{"formula": "epitaxial Mg lattice-matched in-plane to TiN(111), with a full layer of O at the positions of the next N atoms", "xc": "r2SCAN+rVV10", "remark": "this method missed its lab check on wetting; an idealized termination", "differential formation energy per atom of monolayer 1, unstrained bulk metal reference (wetting if negative) [eV]": -0.22, "incremental formation energy per atom of layer 2 vs. unstrained bulk metal [eV]": -0.04, "incremental formation energy per atom of layer 3 vs. unstrained bulk metal [eV]": 0.04, "formation energy of the first monolayer per unit area, from the bulk metal and the bare substrate [J/m²]": -0.47, "−E_ads per atom for the first monolayer, relative to free atoms (positive = bound) [eV]": 2.04}
{"formula": "the Σ19 (331)[1-10] symmetric tilt grain boundary in rock-salt HfN", "xc": "RPBE", "remark": "not checked against measurements", "excess energy of the grain boundary per unit area [J/m²]": 1.679}
{"formula": "gas-phase reaction Pb(OiPr)2 → Pb(OH)(OiPr) + propene", "xc": "transition-state theory on PBE0-D3(BJ)", "remark": "not checked against measurements", "decadic logarithm of k∞ in s⁻¹ at a temperature of 200 °C": -13.8, "decadic logarithm of k∞ in s⁻¹ at a temperature of 300 °C": -9.0, "decadic logarithm of k∞ in s⁻¹ at a temperature of 400 °C": -5.7}
{"formula": "N on O's site in amorphous In-Ga-Zn oxide (In:Ga:Zn = 1:1:2)", "case": "at an O site originally bonded to Ga at 1.88 Å, Zn at 2.02 Å, Zn at 2.07 Å, Zn at 2.08 Å, Fermi level at the conduction band minimum, against ½N2 and ½O2", "xc": "DD-PBE0", "remark": "a learned potential made the glass; not checked against measurements, and a related check on crystals missed; one site in one model; may include the glass's own relaxation", "defect formation energy, q = +1 [eV]": 6.70}
{"formula": "oxygen interstitial (O_i) in amorphous In-Ga oxide with In:Ga = 1:1", "case": "site forming a peroxide in charge state 0, one O bonded to Ga (1.90 Å) and two In (2.18 and 2.53 Å), the other to two In (2.13 and 2.43 Å)", "xc": "DD-PBE0", "remark": "a learned potential made the glass; not checked against measurements, and a related check on crystals missed; a single hole may be bound too weakly; one site in one model", "effective U parameter (correlation energy) [eV]": -0.43}
{"formula": "the gas-phase reaction Mg(NiPr2)2 → Mg(NHiPr)(NiPr2) + propene", "xc": "CCSD(T)//PBE0-D3(BJ)", "remark": "not checked against measurements", "enthalpy change of the reaction at 298 K [kJ mol⁻¹]": 77.3}
{"formula": "first intermediate in the aqueous cleavage of the Ti-N bond of Ti(OOH)(OH)2-NHTi(OH)3 (a cluster model of titanium nitride in peroxide) by HO2⁻ (keeping its O-O bond)", "case": "3 further explicit waters, etchant at 1 mol/L, a path on which the metal first binds the new group; at this point: with the bond whole and a new group other than water on the metal", "xc": "ωB97M-V/SMD//B3LYP-D4", "WBI(Ti–N_leaving)": 0.44, "IAO net charge q(Ti) of the central atom [e]": 1.35, "leaving N atom charge (IAO) [e]": -0.97}
{"formula": "loss of one H atom from adsorbed CH3CN to the Mo(110) surface, leaving CH2CN* and H*", "xc": "rev-vdW-DF2", "transition-state C–H bond length for the bond being broken [angstrom]": 1.61, "magnitude of the imaginary frequency at the transition state in the rigid-slab approximation [cm-1]": 1029, "transition-state net Bader charge of the adsorbate [e]": -1.42, "zero-point energy contribution to the forward activation barrier [eV]": -0.17}
{"formula": "cubic ZnS", "sg": "F-43m, no. 216", "case": "brittle cleavage parallel to the (111) crystallographic plane, cleaved between atomic layers 2.34 Å apart, one surface Zn-terminated and the other S-terminated", "xc": "DFT-r2SCAN", "remark": "may depend on the slab's thickness", "unrelaxed W_sep at large separation [J/m²]": 3.253}
{"formula": "isolated neutral O–Sb atom pair", "case": "Φ = V/V_C, with V_C the bare-nucleus Coulomb repulsion, lowest electronic state found", "xc": "scalar-relativistic r2SCAN", "remark": "not checked against measurements", "ratio of the interatomic potential to the unscreened nuclear Coulomb repulsion at 0.2 Å": 0.259, "ratio of the interatomic potential to the unscreened nuclear Coulomb repulsion at 0.25 Å": 0.200, "ratio of the interatomic potential to the unscreened nuclear Coulomb repulsion at 0.3 Å": 0.157, "ratio of the interatomic potential to the unscreened nuclear Coulomb repulsion at 0.35 Å": 0.127, "ratio of the interatomic potential to the unscreened nuclear Coulomb repulsion at 0.4 Å": 0.105, "ratio of the interatomic potential to the unscreened nuclear Coulomb repulsion at 0.45 Å": 0.0867}
{"formula": "amorphous InGaZnO4 with 6.9 OH/nm²", "case": "reaction [C4H9S]* + Ru(tmm)(CO)3 → [C4H9S]Ru(tmm)(CO)2* + CO (Ru(tmm)(CO)3 = tricarbonyl(trimethylenemethane)ruthenium) at a full inhibitor layer of butanethiol (bound by BuSH + OH* → C4H9S* + H2O; 5.2 per nm²), less one molecule per cell,, supercell area of 1.16 nm²", "xc": "r2SCAN+rVV10", "remark": "an unconfirmed saddle; one patch of a glass that a learned potential made; the slab has a lower form", "Bader partial charge on the reacting S atom in the transition-state structure [e]": -0.48, "Bader partial charge on the reacting Ru atom in the transition-state structure [e]": 0.83, "Bader partial charge on the reacting C atom in the transition-state structure [e]": 1.17}
{"formula": "TiBr3⁻(g) → TiBr2⁻(g) + Br(g)", "xc": "ωB97M-V//ωB97X-D3(BJ)", "remark": "not checked against measurements; unsure, as CCSD(T) disagrees; a ground state's spin is unsure", "fragmentation energy at 0 K [eV]": 4.59}
{"formula": "Si3Ge:Bi (P-4m2, 12.5% of Ge sites, [Bi] = 1.5×10²¹ cm⁻³)", "case": "ordered-alloy model without spin-orbit coupling, periodic arrangement of neutral dopant atoms, undoped bulk r2SCAN cell dimensions", "xc": "TASK on r2SCAN geometries", "remark": "not checked against measurements; the Fermi level is uncertain; the sampled k-points may miss some valleys", "Fermi level position with respect to the conduction band edge (E_F − E_c) [eV]": 0.830}
{"formula": "Cl-covered Si(001)-2×1", "case": "reaction PH3(g) + Cl* → PH2* + HCl(g) (exchange with a surface group; the two bonds swap partners) at a surface Ge atom next to Ge, 2.36 nm² cell", "xc": "transition-state theory on r2SCAN+rVV10", "remark": "not checked against measurements", "decadic logarithm of the rate per available site in 1/s, from the gas phase over the barrier, at 1 Torr and 400 °C": -1.8, "decadic logarithm of the rate per available site in 1/s, from the gas phase over the barrier, at 1 Torr and 600 °C": -0.8, "decadic logarithm of the rate per available site in 1/s, from the gas phase over the barrier, at 1 Torr and 800 °C": -0.1, "decadic logarithm of the rate per available site in 1/s, from the gas phase over the barrier, at 1 Torr and 1000 °C": 0.4}
{"formula": "amorphous SiO2 with 4.1 OH/nm²", "case": "reaction SiMe2(nBu)(NMe2) → SiC8H21N(H)* (in which the surface's O-H bond parts, with what it took from the surface in brackets; SiMe2(nBu)(NMe2) = butyl(dimethylamino)dimethylsilane), 1.45 nm² supercell, gas pressure 10 Pa", "xc": "transition-state theory on HSE06-D3(BJ)//r2SCAN+rVV10", "remark": "r2SCAN+rVV10 missed its lab check on sticking probabilities; one patch of a glass that a learned potential made; the saddle may be that of another motion; the slab has a lower form", "log10 of the rate constant from the adsorbed state in s⁻¹ at 250 °C": 9.4}
{"formula": "hydroxylated α-Al2O3(0001) slab carrying 15.3 bridging OH groups per square nanometer of surface", "case": "N atom (in C6H16HfN2; bonded to 2 C and Hf; accepting an H bond from O; one of 2 alike) of the adsorbed product of the step O-H* + O-Hf(NEtMe)3* → (O)2Hf(NEtMe)2* + HNEtMe (earlier: Hf(NEtMe)4 binds at O-H and loses NEtMe as HNEtMe), adsorption density 0.73 nm⁻²", "xc": "PBEsol ΔSCF on r2SCAN+rVV10 geometries", "remark": "its lab check passed, but had no case like this; the product may have lower forms", "N 1s BE (vs. E_vac of the adsorbate-free surface, one-point calibration to experiment) [eV]": 401.69}
{"formula": "unsupported ultrathin film of rutile-phase TiO2 (P42/mnm) consisting of 6 cation planes parallel to (101)", "case": "2×1 cell, with 2 × (O replaced by 2 F) on each face per 50 Å² cell", "xc": "PBEsol on r2SCAN+rVV10 geometries", "remark": "not checked against measurements; these methods wrongly put other TiO2 phases below rutile", "energy relative to the bulk rutile (P42/mnm) phase and free HF and H2O at 0 K [meV per cation]": -13.9}
{"formula": "bare TiN(100)", "case": "reaction [C2H3O2]* + MoCp2H2 → H* + [C2H3O2]MoH(C5H5)2* (MoCp2H2 = bis(cyclopentadienyl)dihydridomolybdenum) at a full inhibitor layer of acetic acid (bound by AcOH → C2H3O2* + ½ H2; 5.6 per nm²), less one molecule per cell,, 1.78 nm² cell", "xc": "optB88-vdW//r2SCAN+rVV10", "remark": "not checked against measurements; a spectator ligand has slipped on or left its metal", "ΔE_rxn (separated reactants → adsorbed products) [eV]": 1.23}
{"formula": "the reaction TaHCl4* → TaCl4* + H* on Al-terminated Al3Ta(110)", "xc": "RPBE//rev-vdW-DF2", "remark": "this method puts whole depositions too far uphill; the program warned about an electronic state", "reaction energy E_rxn, non-interacting separate adsorbates [eV]": -0.03}
{"formula": "diamond cubic Si", "case": "Zn_Si–Zn_Si pair, charge -1, spin 1/2, about C2h symmetry, nucleus: Si with 1 Zn at 2.33 Å and 3 Si at 2.33 to 2.36 Å, 4.02 Å from the atom with the most spin, mean of 2 alike", "xc": "DFT-HSE06", "remark": "probably depends on the cell's size; rough, as it's sensitive to the k-mesh; the isotropic part lacks core polarization", "Si-29 contact hyperfine constant [MHz]": 9.11, "anisotropic part b of the silicon-29 hyperfine interaction (where A∥ = a + 2b) [MHz]": -0.79}
{"formula": "isolated neutral Ti–Sb atom pair", "case": "head-on approach along the lowest potential curve found, at the stated c.m. energy", "xc": "scalar-relativistic ωB97M-V", "remark": "not checked against measurements", "distance of closest approach r_0 at E = 1000 eV [angstrom]": 0.609, "distance of closest approach r_0 at E = 3000 eV [angstrom]": 0.4228}
{"formula": "one Pb atom on free-standing monolayer 1H-WS2 with a vacancy of one W and three of its S neighbours (cut from the upper face)", "case": "where it lands from above", "xc": "r2SCAN+rVV10", "q_Bader(Pb) [e]": 0.72, "Hirshfeld spin moment of Pb [μB]": 0.00, "total spin moment of the cell [μB]": 0, "nearest-neighbour Pb–W distance [angstrom]": 3.05}
{"formula": "reaction IrCl(CO)3* + AlH3* → Ir(CO)3* + AlH3Cl* on the Al/Ir-terminated IrAl(110) surface", "xc": "harmonic transition-state theory on r2SCAN+rVV10//rev-vdW-DF2", "remark": "the same calculation in rev-vdW-DF2 missed its lab check on barriers; a bond is so stretched that an adsorbate may be little more than its pieces; the path may rise further; the barrier may be far too high, as the path may not begin at the reactant's lowest pose; only an estimate, as no saddle converged", "log10 of the forward rate constant in site⁻¹ s⁻¹ at 200 °C and unit coverages": 0.5, "log10 of the forward rate constant in site⁻¹ s⁻¹ at 300 °C and unit coverages": 2.6, "log10 of the forward rate constant in site⁻¹ s⁻¹ at 400 °C and unit coverages": 4.1, "log10(k_rev/s⁻¹) at 300 °C, per site at unit coverages": -6.0}
{"formula": "single Mo atom on freestanding 1T-TiS2 monolayer with two S vacancies at nearest sites on opposite faces", "case": "as adsorbed, periodic sheet model with 46 atoms", "xc": "r2SCAN+rVV10", "WF, atom side [eV]": 5.26}
{"formula": "interstitial O atom in the vicinity of the SiO2/Si3N4 interface", "case": "on the a-SiO2 side, 1.9 Å from interface 1, bonds to Si: 2 at charge +2, 2 at charge -2", "xc": "DFT-HSE06", "remark": "one site in one model; includes a wider rearrangement of the stack; the defect moves or rebonds away from this site; not converged with the cell's size; this method missed its lab check", "U_eff (q = +1) [eV]": 0.57, "U_eff (q = 0) [eV]": 2.68}
{"formula": "Ca2HfO4 in the Ruddlesden-Popper structure", "case": "Pbca phase, (001) film at a biaxial misfit strain of 0%, ideal RP parent-cell axes with a ≤ b", "xc": "r2SCAN+rVV10", "remark": "this method missed its lab check; r2SCAN+rVV10 missed a lab check of how strain shifts anatase's soft mode", "wavenumber of the soft transverse optical phonon polarised along a [cm-1]": 96, "soft-mode frequency along the b axis [cm-1]": 96, "frequency of the c-polarised soft phonon [cm-1]": 194, "relative contribution of the soft mode to the lattice dielectric constant along a": 0.12, "proportion of the ionic dielectric response along b arising from the soft phonon": 0.12, "ratio of the soft-mode dielectric strength to the ionic permittivity along c": 0.23}
{"formula": "gas-phase dissociative electron attachment e⁻ + Mg(iPr)Cl → MgCl⁻ + iPr", "xc": "B2GP-PLYP-D3(BJ)//ωB97X-D3(BJ)", "remark": "not checked against measurements", "thermodynamic threshold energy at 0 K [eV]": 0.64}
{"formula": "OSiO adsorbed on Ir(211)", "xc": "optB88-vdW//rev-vdW-DF2", "remark": "the same calculation in rev-vdW-DF2 missed its lab check", "formation energy taking H2O(g), SiH4(g) and H2(g) as reference states [eV]": -2.69}
{"formula": "gas-phase dissociative ionization e⁻ + SiCpF2 → SiCpF + F⁺ + 2 e⁻", "xc": "r2SCAN-D4//ωB97X-D3(BJ)", "remark": "not checked against measurements", "thermodynamic threshold energy at 0 K [eV]": 22.04}
{"formula": "gas-phase dissociative ionization e⁻ + GeHEt3 → GeEt3 + H⁺ + 2 e⁻", "xc": "PBE0-D3(BJ)//ωB97X-D3(BJ)", "remark": "not checked against measurements", "thermodynamic threshold energy at 0 K [eV]": 17.12}
{"formula": "substrate-free HfO2 film with a thickness of 8 cation layers, cut parallel to the (101) plane of the polar Pca21 crystal", "case": "ε_biaxial = +3%, bare slab, polar axis ∥ [001]", "xc": "r2SCAN+rVV10", "remark": "not checked against measurements", "bulk energy difference ΔE (equally strained parent crystal minus unstrained monoclinic P21/c) [meV per cation]": 114.6}
{"formula": "gas-phase dissociation SiH(OMe) → Si(OMe) + H", "xc": "PBE0-D3(BJ)//ωB97X-D3(BJ)", "remark": "not checked against measurements", "D_0 [eV]": 3.01}